First-principles data

Task: estimate the PBE result for the sodium thallium lithium sulfide NaTl3Li4S4 (P-43m, cubic).
Answer: formation energy per atom -0.67 eV per atom

Task: estimate the PBEsol result for the magnesium cadmium zinc oxide MgCdZnO3 (Cm, monoclinic).
Answer: formation energy per atom -1.70 eV per atom